Simulation summary

Task: estimate the r2SCAN+rVV10 result for an isolated Ir adatom at the A step of stepped Ag(111) (square microfacet) (remark: this method missed its lab check on barriers; the adatom is metastable, as it's lower once it enters or rearranges the surface).
Answer: activation energy for adatom hopping on the upper terrace 0.089 eV, diffusion barrier for hopping along the lower step edge 0.610 eV, Ea for step descent by hopping (initial state at the upper step edge) 0.803 eV, ES barrier for descent by hopping, E_saddle(step) − E_saddle(terrace) 0.623 eV, step-descent barrier by exchange, from the upper step edge 0.035 eV and Ehrlich–Schwoebel barrier for exchange (step-descent saddle energy minus terrace saddle energy) -0.145 eV

Task: estimate the RPBE result for an isolated Zn adatom at the B-type step (triangular microfacet) on Pd(111) (remark: the same calculation in r2SCAN+rVV10 missed its lab check on barriers; the slab's magnetism may be an artefact).
Answer: activation energy for adatom hopping on the upper terrace 0.108 eV, diffusion barrier for hopping along the lower step edge 0.245 eV, Ea for step descent by hopping (initial state at the upper step edge) 0.318 eV, ES barrier for descent by hopping, E_saddle(step) − E_saddle(terrace) 0.224 eV, step-descent barrier by exchange, from the upper step edge 0.277 eV and Ehrlich–Schwoebel barrier for exchange (step-descent saddle energy minus terrace saddle energy) 0.183 eV

Q: What does RPBE give for a single Ag adatom at a close-packed step on the Rh(100) surface (remark: the same calculation in r2SCAN+rVV10 missed its lab check on barriers)?
A: The activation energy for adatom hopping on the upper terrace is 0.365 eV, the diffusion barrier for hopping along the lower step edge is 0.232 eV, the Ea for step descent by hopping (initial state at the upper step edge) is 0.544 eV and the ES barrier for descent by hopping, E_saddle(step) − E_saddle(terrace) is 0.195 eV.

Task: estimate the PBEsol result for an isolated Zn adatom at the A step of stepped Ru(0001) (square microfacet) (remark: the same calculation in r2SCAN+rVV10 missed its lab check on barriers).
Answer: activation energy for adatom hopping on the upper terrace 0.096 eV, diffusion barrier for hopping along the lower step edge 0.484 eV, Ea for step descent by hopping (initial state at the upper step edge) 0.204 eV and ES barrier for descent by hopping, E_saddle(step) − E_saddle(terrace) 0.221 eV

Task: estimate the PBEsol result for a single Hf adatom at a close-packed step on the Mo(110) surface (remark: the same calculation in r2SCAN+rVV10 missed its lab check on barriers).
Answer: activation energy for adatom hopping on the upper terrace 0.353 eV, diffusion barrier for hopping along the lower step edge 0.517 eV, Ea for step descent by hopping (initial state at the upper step edge) 1.468 eV, ES barrier for descent by hopping, E_saddle(step) − E_saddle(terrace) 1.445 eV, step-descent barrier by exchange, from the upper step edge 0.918 eV and Ehrlich–Schwoebel barrier for exchange (step-descent saddle energy minus terrace saddle energy) 0.895 eV

Q: What does r2SCAN+rVV10 give for Mg/Mg(0001), single adatom at a B-type step (remark: this method missed its lab check on barriers)?
A: The activation energy for adatom hopping on the upper terrace is 0.011 eV, the diffusion barrier for hopping along the lower step edge is 0.148 eV, the Ea for step descent by hopping (initial state at the upper step edge) is 0.131 eV, the ES barrier for descent by hopping, E_saddle(step) − E_saddle(terrace) is 0.119 eV, the step-descent barrier by exchange, from the upper step edge is 0.004 eV and the Ehrlich–Schwoebel barrier for exchange (step-descent saddle energy minus terrace saddle energy) is -0.007 eV.

Task: estimate the PBEsol result for a single Co adatom at a close-packed step on the V(110) surface (remark: the same calculation in r2SCAN+rVV10 missed its lab check on barriers; the adatom is metastable, as it's lower once it enters or rearranges the surface; functionals disagree on its spin).
Answer: activation energy for adatom hopping on the upper terrace 0.332 eV, diffusion barrier for hopping along the lower step edge 0.339 eV, Ea for step descent by hopping (initial state at the upper step edge) 1.394 eV, ES barrier for descent by hopping, E_saddle(step) − E_saddle(terrace) 1.165 eV, step-descent barrier by exchange, from the upper step edge 0.230 eV and Ehrlich–Schwoebel barrier for exchange (step-descent saddle energy minus terrace saddle energy) 0.002 eV

Q: What does r2SCAN+rVV10 give for a single Zn adatom at a close-packed step of Cu(100) (remark: this method missed its lab check on barriers)?
A: The activation energy for adatom hopping on the upper terrace is 0.414 eV, the diffusion barrier for hopping along the lower step edge is 0.309 eV, the Ea for step descent by hopping (initial state at the upper step edge) is 0.499 eV, the ES barrier for descent by hopping, E_saddle(step) − E_saddle(terrace) is 0.184 eV, the step-descent barrier by exchange, from the upper step edge is 0.591 eV and the Ehrlich–Schwoebel barrier for exchange (step-descent saddle energy minus terrace saddle energy) is 0.276 eV.